DFT results

Task: estimate the SevenNet-0 (machine-learned potential) result for half-Heusler NiMnAs.
Answer: lowest q = 0 optical phonon frequency ν_opt (minus sign if imaginary) 156.7 1/cm

Q: What does SevenNet-0 (machine-learned potential) give for PdBeF6 [R-3, rhombohedral]?
A: The lowest q = 0 optical phonon frequency ν_opt (minus sign if imaginary) is -149.7 1/cm.

Task: estimate the SevenNet-0 (machine-learned potential) result for CuNi2Co [Pmm2, orthorhombic].
Answer: lowest q = 0 optical phonon frequency ν_opt (minus sign if imaginary) 109.9 1/cm

Q: What does EAM (force field) give for Ni2CoFe2 [I4/mmm, tetragonal]?
A: The lowest q = 0 optical phonon frequency ν_opt (minus sign if imaginary) is 123.8 1/cm.

Q: What does PET-OMat-S (machine-learned potential) give for Ti5Te2Se2 [C2/m, monoclinic]?
A: The lowest q = 0 optical phonon frequency ν_opt (minus sign if imaginary) is 85.89 1/cm.

Q: What does PET-MAD-S 1.6 (machine-learned potential) give for TiTaNbC3 [I4mm]?
A: The lowest q = 0 optical phonon frequency ν_opt (minus sign if imaginary) is 121.9 1/cm.

Q: What does MACE-MPA-0 (machine-learned potential) give for Al3CuHf2 [Cm, monoclinic]?
A: The lowest q = 0 optical phonon frequency ν_opt (minus sign if imaginary) is 58.41 1/cm.

Task: estimate the MACE-MPA-0 (machine-learned potential) result for MnSTe [Pca2_1, orthorhombic].
Answer: lowest q = 0 optical phonon frequency ν_opt (minus sign if imaginary) 58.71 1/cm